Computed values

| Compound | Space group | Case | Functional | Remark | Result |
|---|---|---|---|---|---|
| rhombohedral lead niobate | R3 | +0.5% biaxial strain in the (0001) plane | DFT (r2SCAN) | doubtful | mean electron mass 5.32 m_e |
| cubic BaReO3 | Pm-3m | +1.5% biaxial strain in the (111) plane, other dimensions held | DFT-PBE | - | mean distance to the nearest neighbour 2.210 Å; shortest distance from Re to its first shell of neighbours 2.044 Å; longest distance from Re to its first shell of neighbours 2.044 Å |
| monoclinic GeSi2O6 | C2 | -1% uniaxial strain along [001] | DFT-PBE | - | lowest optical phonon at the zone centre (negative if imaginary) 114.5 cm⁻¹ |
| Ba2ZrRuO6 | C2/m | - | revTPSS | doubtful: it includes the strain energy of another functional's geometry | energy of formation -2.43 eV/atom |